Ga5CuO8 (F-43m), neutral Ga vacancy (6-fold site), 28-atom cell; hybrid DFT (HSE06); density of states within about 0.4 eV of the Fermi energy: 0.008 states/eV per atom; total spin magnetic moment of the cell: 3 μ_B; maximum atom-resolved spin moment: 0.928 μ_B
TiPd2Zn3 (P4mm), neutral Pd vacancy (next to 4 Pd, 1 Ti and 9 Zn), 24-atom cell, from the pure elements; DFT (r2SCAN); formation energy: 1.7 eV